Simulation summary

## Ga4TeSSe2 [P3m1, #156]
r2SCAN+D3(BJ) results
electron band mass: 0.17 mₑ